Simulation summary

compound	space group	case	method	result	measured
WTaSe2Te2	P-6m2, No. 187	-	rev-vdW-DF2	length of lattice vector a 3.493 Å; c-axis lattice parameter 13.50 Å; D_calc 9.059 g/cc; average distance from each atom to its closest neighbor 2.675 Å; smallest first-neighbour distance of selenium 2.614 Å; distance from Se to its farthest first-shell neighbor 2.614 Å	-
ZnSiO3	R32, No. 155	+4.5% uniaxial strain along [11-20], other dimensions held	DFT (PBE)	hole effective mass (harmonic mean over directions) 1.281 mₑ	-
ZrSi2	Fm-3m	-	PET-OMat-S (machine-learned potential)	formation energy 0.21 eV/atom	ZrSi2 (orthorhombic, Cmcm): formation enthalpy = -159.5 kJ/mol
BaCdOSe	Cmcm, No. 63	-	PET-OMat-S (machine-learned potential)	bulk modulus 45 GPa	-